Calculated properties

## Ta impurity at the bcc W Σ9 (114)[1$\bar{1}$0] symmetric tilt GB, substituted for W, areal solute concentration 2.35 atoms/nm²
LAK + Landauer transport results
remark: the same calculation in r2SCAN missed its lab check on pure metals' clean boundaries; may not be converged
Δγ$_{GB}$ (specific resistance change from the clean GB): -0.060 fΩ m²
AR: 1.49 fΩ m²
mean probability of electron backscattering at the interface: 53.2 %
Landauer–Büttiker conductance per unit area: 0.3579 ×10¹⁵ S/m²